DFT results

formula & symmetry & method & average distance from the Ga site to its 12 nearest neighbors [angstrom] \\
\hline
GaNi$_{6}$Fe$_{5}$ & C2/m, #12 & r²SCAN & 2.530 \\
Ca$_{3}$La$_{6}$BC$_{2}$Ga$_{3}$ & C2/m, #12 & r²SCAN & 3.648 \\
Sn$_{2}$Ga$_{5}$ & C2/m, #12 & GGA-PBEsol & 3.105 \\